Calculated properties

formula & system & method & remark & result \\
\hline
the gas-phase abstraction MoO2Cl2 + GeH3 → MoO2Cl + GeH3Cl & - & transition-state theory with Eckart tunneling on r²SCAN-D4//ωB97X-D3(BJ) & not checked against measurements; part of the path wasn't followed, so the barrier may be higher; overstated, as the saddle lies below the reactants & log10 of the rate constant in cm³ molecule⁻¹ s⁻¹ (100 °C, high-pressure limit) -13.4; log10 of the rate constant in cm³ molecule⁻¹ s⁻¹ (200 °C, high-pressure limit) -13.4; log10 of the rate constant in cm³ molecule⁻¹ s⁻¹ (300 °C, high-pressure limit) -13.5; log10 of the rate constant in cm³ molecule⁻¹ s⁻¹ (400 °C, high-pressure limit) -13.5 \\
α-cristobalite SiO$_{2}$(101) with a single-silanol density of 4.9 nm⁻² & band of the antisymmetric Mo-Cl stretch of Cl bonded to Mo (one mode per cell) at the reacting site after the step O-MoCl4* + N2H4 → O-MoCl3(NHNH2)* + HCl (earlier: MoCl5 binds at O-H and loses Cl as HCl), cell area 1.6 nm² & rev-vdW-DF2 & such values missed their lab check in r2SCAN+rVV10; the product may have lower forms & harmonic wavenumber 418 cm-1 \\
P21/c monoclinic phase of ZrO$_{2}$ with Ba dopants on 3.12% of cation sites and Mo co-dopants on 3.12% & zero external stress, random alloy modelled by one Zr$_{30}$BaMoO$_{64}$ SQS & GGA-PBEsol & not checked against measurements & shortest edge of the pseudocubic cell 5.145 Å; middle edge of the pseudocubic cell 5.234 Å; longest edge of the pseudocubic cell 5.283 Å \\
amorphous In-Ga mixed oxide with a molar In-to-Ga ratio of 1:2 & In atom (neighbours O at 2.11, 2.19, 2.19, 2.24, 2.24, 2.38 and 2.51 Å; nearest metal Ga at 3.19 Å; 3.24 Å from the defect) at interstitial H (charge +1; as a hydroxyl; nearest metals Ga at 2.3 Å, Ga at 2.4 Å, In at 2.5 Å, Ga at 3.0 Å and In at 3.0 Å) & HSE06 on r²SCAN geometries & such values missed their lab check, which had only other elements; a learned potential made the glass & quadrupole coupling C_Q of ¹¹⁵In 276 MHz; field-gradient asymmetry η 0.45 \\